DFT results

Calculations on the (10-10) surface plane of ScCuGe [P-62m] (5.6 Å thin film) with vdW-DF yield a work function of 2.94 eV.